First-principles data

Compound	Case	Theory	Remark	q_stable at EF = E_VBM of monoclinic HfO2 [e]	q_stable (EF at CBM of m-HfO2) [e]
interstitial-type O defect near the interface of a monoclinic HfO2(001) layer on non-crystalline SiO2	monoclinic HfO2 region, 0.1 Å from interface 1, coordination changing from 1 O at q = +2 to 2 Si at q = -2	r2SCAN	one site in one model; shallow levels aren't counted; includes a wider rearrangement of the stack; the defect moves or rebonds away from this site; its depth differs with its charge	2	-2